Simulation summary

Task: estimate the transition-state theory on optB88-vdW//r2SCAN+rVV10 result for (1-ethyl-1,4-cyclohexadiene)(ethylbenzene)ruthenium adsorbed on amorphous SiO2 with 4.1 OH per 100 Å² of surface (1.45 nm² supercell, gas pressure 10 Pa) (remark: not checked against measurements; one patch of a glass that a learned potential made; the reference surface relaxed to a lower form; the slab has a lower form).
Answer: log10 of the equilibrium fractional coverage by the intact molecule, ignoring reactions (250 °C) -1.2